DFT results

| Formula | Symmetry | Case | Theory | Remark | Result |
|---|---|---|---|---|---|
| cobalt tin fluoride CoSnF6 | R-3 | (10-10) surface plane, 4.5 Å film | HSE12 | doubtful: it includes the strain energy of another functional's geometry | specific surface energy 0.63 J m-2 |
| TiCrAs | P-62m | P substituting for As (next to 6 Cr and 3 Ti), 1 in 9 | PBEsol | - | a 6.531 Å; unit cell dimension c 3.279 Å; ⟨dNN⟩ (dopant site, 9-fold coordination) 2.378 Å; change in average atomic volume -1.107 % |
| intermetallic CoCuAl6 | Pmmm | neutral point defect Va_Co, 32-atom cell | PBEsol | - | electronic density of states near the Fermi level (within about 0.4 eV) 0.428 states/eV per atom |
| intermetallic Pd12CuIn3 | P4/mmm | point defect Hg_In (site 1 of 2), 1 in 6 | r²SCAN | - | a 3.997 Å; unit cell dimension c 15.56 Å; ⟨dNN⟩ (dopant site, 12-fold coordination) 2.842 Å; change in average atomic volume 0.151 % |
| Ru3Pt2Ni | P3m1 | - | PBEsol | - | minimum optical phonon frequency ω_min at the Γ point (imaginary modes negative) 60.52 cm⁻¹ |
| MoNi5 | P-62m | W substituting for Mo, 1 in 6 | HSE06 | - | substitutional energy -0.16 eV |
| K3Na3Bi2 | P3m1 | (11-20) surface, 11.3 Å film | HSEsol | - | calculated min. direct gap 0.594 eV |
| titanium niobium vanadium oxide Ti2NbVO8 | Imm2 | - | HSE06 | doubtful: it includes the strain energy of another functional's geometry | formation energy per atom -2.98 eV atom⁻¹ |